Simulation summary

Calculations on a vacancy of Se next to interstitial H in zinc-blende ZnSe (F-43m) (charge +1) with r²SCAN yield a Bader charge of Zn (mean over 2 atoms 2.0 Å from the defect's centre) of 0.81 e, a Bader charge of Zn (mean over 2 atoms 3.3 Å from the defect's centre) of 0.77 e, a Bader charge of Se (mean over 4 atoms 3.7 Å from the defect's centre) of -0.80 e, a Bader charge of Se (mean over 2 atoms 3.8 Å from the defect's centre) of -0.80 e, a Bader charge of Se (mean over 2 atoms 4.1 Å from the defect's centre) of -0.79 e and a Bader charge of Se (mean over 4 atoms 4.3 Å from the defect's centre) of -0.79 e.
With r²SCAN on r²SCAN+rVV10 geometries, we obtain for a Zn atom (in C2H5Zn; bonded to C, and to 2 O of the surface) of the adsorbed product of the step O-H* + ZnEt2 → O-ZnEt* + C2H6 on hydroxylated rutile SnO2(110) slab, 4.7 terminal OH and 4.7 μ-OH per nm² (coverage 0.78 per nm²) (remark: the product may have lower forms) a Bader charge of Zn (ground state) of 1.02 e, a Bader charge of Zn (with the core hole, counting its charge) of 1.59 e and an adsorbate's gain of Bader electrons with the core hole (which overstates the charge transfer) of 0.24.
Calculations on a tellurium atom occupying a phosphorus lattice site next to a zinc atom occupying a gallium lattice site (Te_P–Zn_Ga) in zinc-blende GaP (charge 0, atom: Zn with 3 P at 2.32 Å and 1 Te at 2.65 Å, part of the defect) with r²SCAN yield a Bader charge of Zn (ground state) of 0.60 e.
With r²SCAN, we obtain for Zn on Al's site in Ru2Al3 (I4/mmm) (the lowest of the inequivalent sites) a Bader charge of Zn of -0.06 e, a magnetic moment of Zn of 0 μB, a relaxation volume of -0.6 Å³, a shortest Zn-Ru distance of 2.57 Å and a shortest Zn-Al distance of 2.62 Å.
Calculations on single Zn atom on S-deficient freestanding monolayer 1T-PtS2, one S atom removed from the top surface (where it lands from below) with r²SCAN+rVV10 yield a Bader charge of Zn of 0.91 e, a Hirshfeld moment of Zn of 0.00 μB, a net spin moment of 0.0 μB, a shortest Zn-S distance of 2.21 Å and a shortest Zn-Pt distance of 2.45 Å.